Calculated properties

Crystal & Space group & System & Method & Result \\
\hline
NiAgPd$_2$In & Cm, No. 8 & - & PBEsol+DMFT & highest long-lived on-site d-electron moment in the paramagnetic (PM) phase 0.879 Bohr magnetons; largest instantaneous d-electron local moment 1.047 Bohr magnetons \\
Ti8Fe6IrRh & I4/mmm & - & PBEsol+DMFT & highest long-lived on-site d-electron moment in the paramagnetic (PM) phase 0.387 Bohr magnetons; largest instantaneous d-electron local moment 1.726 Bohr magnetons; m*/m$_{band}$ 1.428 \\
V$_7$Ge & Pm-3, No. 200 & - & PBEsol+DMFT & highest long-lived on-site d-electron moment in the paramagnetic (PM) phase 0.218 Bohr magnetons; largest instantaneous d-electron local moment 1.902 Bohr magnetons \\
MnFeAl2 & - & (110) film, about 8 Å thick & PBEsol+DMFT & highest long-lived on-site d-electron moment in the paramagnetic (PM) phase 2.923 Bohr magnetons; largest instantaneous d-electron local moment 3.194 Bohr magnetons \\
LaTiO$_3$ & R-3c, No. 167 & - & PBEsol+DMFT & highest long-lived on-site d-electron moment in the paramagnetic (PM) phase 0.399 Bohr magnetons; largest instantaneous d-electron local moment 1.351 Bohr magnetons \\
BaPd$_2$SnSb & P2$_1$/m, No. 11 & - & PBEsol+DMFT & highest long-lived on-site d-electron moment in the paramagnetic (PM) phase 0.021 Bohr magnetons; largest instantaneous d-electron local moment 0.664 Bohr magnetons; m*/m$_{band}$ 1.012 \\
RuCo$_2$AlC & P4/mmm, No. 123 & Ge-on-C substitution, 25% Ge substitution & PBEsol+DMFT & highest long-lived on-site d-electron moment in the paramagnetic (PM) phase 0.458 Bohr magnetons; largest instantaneous d-electron local moment 1.498 Bohr magnetons \\
Pt$_4$Ni$_4$Ga & I4/mmm, No. 139 & (100) surface plane, thickness t = 7.8 Å & PBEsol+DMFT & highest long-lived on-site d-electron moment in the paramagnetic (PM) phase 0.570 Bohr magnetons; largest instantaneous d-electron local moment 1.045 Bohr magnetons; m*/m$_{band}$ 2.002 \\
Cr$_2$NbMoN$_4$ & P3m1, No. 156 & - & PBEsol+DMFT & highest long-lived on-site d-electron moment in the paramagnetic (PM) phase 0.743 Bohr magnetons; largest instantaneous d-electron local moment 2.049 Bohr magnetons \\
LaFeAl4 & Pmma & (001) surface, 6.9 Å film & PBEsol+DMFT & highest long-lived on-site d-electron moment in the paramagnetic (PM) phase 0.944 Bohr magnetons; largest instantaneous d-electron local moment 1.854 Bohr magnetons; m*/m$_{band}$ 1.528 \\
YMnCo$_4$ & F-43m, No. 216 & Fe-on-Mn substitution, substitution level 1/4 & PBEsol+DMFT & highest long-lived on-site d-electron moment in the paramagnetic (PM) phase 3.848 Bohr magnetons; largest instantaneous d-electron local moment 3.949 Bohr magnetons \\
Mn$_2$Zr$_2$CGe$_2$ & I4/mmm, No. 139 & neutral C vacancy, supercell of 35 atoms & PBEsol+DMFT & highest long-lived on-site d-electron moment in the paramagnetic (PM) phase 2.809 Bohr magnetons; largest instantaneous d-electron local moment 3.191 Bohr magnetons \\
Co$_2$ZrSi$_2$ & I4/mmm, No. 139 & - & PBEsol+DMFT & highest long-lived on-site d-electron moment in the paramagnetic (PM) phase 0.138 Bohr magnetons; largest instantaneous d-electron local moment 1.355 Bohr magnetons \\
HfFeB$_4$ & Cmmm, No. 65 & Ga-on-B substitution (site 2 of 3), substitution level 1/16 & PBEsol+DMFT & highest long-lived on-site d-electron moment in the paramagnetic (PM) phase 0.243 Bohr magnetons; largest instantaneous d-electron local moment 1.686 Bohr magnetons \\
Fe$_5$Co$_3$ & I4/mmm, No. 139 & (100) surface plane, thickness t = 4.0 Å & PBEsol+DMFT & highest long-lived on-site d-electron moment in the paramagnetic (PM) phase 2.573 Bohr magnetons; largest instantaneous d-electron local moment 2.782 Bohr magnetons \\
Pt$_3$Al & P4/mbm, No. 127 & vanadium-on-Al substitution, substitution level 1/8 & PBEsol+DMFT & highest long-lived on-site d-electron moment in the paramagnetic (PM) phase 0.126 Bohr magnetons; largest instantaneous d-electron local moment 1.834 Bohr magnetons \\